First-principles data

reaction Ru(C6H6)(chd)* → Ru(cyclo[CCHCHCHCHCH])(chd)* + H* on Ru(10-15), chd: 1,3-cyclohexadiene / harmonic transition-state theory on optB88-vdW//rev-vdW-DF2 (remark: the same calculation in rev-vdW-DF2 missed its lab check on barriers; an adsorbate's ring lies on the surface, and has nearly left its metal) / log10 of the forward rate coefficient in s⁻¹ at 200 °C: 11.2 / log10 of the forward rate coefficient in s⁻¹ at 300 °C: 11.6 / log10 of the forward rate coefficient in s⁻¹ at 400 °C: 11.8 / log10 of the reverse rate coefficient in s⁻¹ per surface site at 300 °C, for unit coverages of the reacting species: -6.5
the reaction Al(CH3)ClF* → Al(CH3)F* + Cl* on Al/Ru-terminated RuAl(110) / harmonic transition-state theory on RPBE//rev-vdW-DF2 / log10 of the forward rate coefficient in s⁻¹ at 200 °C: 11.2 / log10 of the forward rate coefficient in s⁻¹ at 300 °C: 11.5 / log10 of the forward rate coefficient in s⁻¹ at 400 °C: 11.7 / log10 of the reverse rate coefficient in s⁻¹ per surface site at 300 °C, for unit coverages of the reacting species: 12.6 / log10 of the probability of reaction per surface impingement from the gas at 300 °C: 0.0
H abstraction step Mo(N(CH₃)₂)4* → Mo(CH₃NCH₂)(N(CH₃)₂)3* + H* on molybdenum(321) at a CH₃ precoverage of 5.4 nm⁻², 1.67 nm² cell / harmonic transition-state theory on r2SCAN+rVV10//rev-vdW-DF2 (remark: the same calculation in rev-vdW-DF2 missed its lab check on clean surfaces' barriers; the layer rearranges into a higher form than its reference, and a lower one may exist; the search may have missed a lower arrangement of the layer; may be too fast, as any rise to the separated fragments isn't counted) / log10 of the forward rate coefficient in s⁻¹ at 200 °C: 7.8 / log10 of the forward rate coefficient in s⁻¹ at 300 °C: 8.8 / log10 of the forward rate coefficient in s⁻¹ at 400 °C: 9.5 / common logarithm of the reaction probability per surface collision from the gas phase at 300 °C, layer blocking not included: 0.0
N₂H₄* decomposition to 2 NH₂* on the (111) surface of rhodium already carrying 1.3 cyclopentadienyl (Cp) groups per square nanometer, 1.57 nm² cell / harmonic transition-state theory on rev-vdW-DF2 (remark: this method missed its lab check on clean surfaces' barriers) / log10 of the forward rate coefficient in s⁻¹ at 200 °C: 10.5 / log10 of the forward rate coefficient in s⁻¹ at 300 °C: 10.9 / log10 of the forward rate coefficient in s⁻¹ at 400 °C: 11.3 / log10 of the reverse rate coefficient in s⁻¹ per surface site at 300 °C, for unit coverages of the reacting species: -1.8
reaction of adsorbed NiCl₂ with adsorbed hydrogen to form adsorbed NiCl and adsorbed HCl on Ni/Si-terminated NiSi(111) carrying 2.6 preadsorbed H atoms per nm², 1.16 nm² cell / harmonic transition-state theory on rev-vdW-DF2 (remark: this method missed its lab check on clean surfaces' barriers; the layer rearranges into a higher form than its reference, and a lower one may exist; it may split as it lands; the barrier may be too low, as DFT didn't follow the whole path) / 200 °C forward rate constant per site at unit coverages, log10(k/s⁻¹): 1.9 / 300 °C forward rate constant per site at unit coverages, log10(k/s⁻¹): 3.9 / 400 °C forward rate constant per site at unit coverages, log10(k/s⁻¹): 5.4
Rh(CH₂CHCH₂)(CO)₂* → Rh(CO)₂* + CH₂CHCH₂* reaction on Si-precovered (12.6 Si/nm²), Si-terminated RhSi(011) of MnP type with axes b < a < c, 1.58 nm² cell / harmonic transition-state theory on r2SCAN+rVV10//rev-vdW-DF2 (remark: the same calculation in rev-vdW-DF2 missed its lab check on clean surfaces' barriers; an adsorbed state may be short-lived; the search may have missed a lower arrangement of the layer; may be too fast, as any rise to the separated fragments isn't counted) / log10 of the forward rate coefficient in s⁻¹ at 200 °C: 10.5 / log10 of the forward rate coefficient in s⁻¹ at 300 °C: 11.1 / log10 of the forward rate coefficient in s⁻¹ at 400 °C: 11.6
Hf(N(CH₃)₂)Cp* → Hf(N(CH₃)₂)* + Cp* on Hf/N-terminated HfN(100) (* = adsorbed) / harmonic transition-state theory on RPBE//rev-vdW-DF2 (remark: close to its periodic image, so may depend on the cell's size) / log10 of the forward rate coefficient in s⁻¹ at 200 °C: -9.1 / log10 of the forward rate coefficient in s⁻¹ at 300 °C: -5.2 / log10 of the forward rate coefficient in s⁻¹ at 400 °C: -2.4 / log10 of the reverse rate coefficient in s⁻¹ per surface site at 300 °C, for unit coverages of the reacting species: 7.0
O₃* dissociation into O₂* + O* on the Ir(111) surface at an acac coverage of 1.9 nm⁻², 1.61 nm² cell, acac: acetylacetonate / harmonic transition-state theory on optB88-vdW//rev-vdW-DF2 (remark: the same calculation in rev-vdW-DF2 missed its lab check on clean surfaces' barriers; an adsorbed state may be short-lived; it may split as it lands; no saddle was found on the path) / log10 of the forward rate coefficient in s⁻¹ at 200 °C: 13.0 / log10 of the forward rate coefficient in s⁻¹ at 300 °C: 13.1 / log10 of the forward rate coefficient in s⁻¹ at 400 °C: 13.1